compound	symmetry	system	functional	result
Sn3In8Sr3	C2/m	neutral Sn vacancy (12-fold site), 28-atom cell	r2SCAN	density of states within about 0.4 eV of the Fermi level 0.373 states/eV per atom
Rh2Ta	C2/m	-	PBEsol	density of states within about 0.4 eV of the Fermi level 1.084 states/eV per atom
Sc2CS	R-3m	neutral Sc vacancy, 28-atom cell	v2-sregTM	density of states within about 0.4 eV of the Fermi level 0.400 states/eV per atom
VZr3N4	R-3m	Co-for-vanadium substitution, 1 in 4	r2SCAN	density of states within about 0.4 eV of the Fermi level 0.360 states/eV per atom; spin polarisation near the Fermi level 21.29 %; net spin moment of the cell 9.178 μB; largest spin moment on one atom 2.238 μB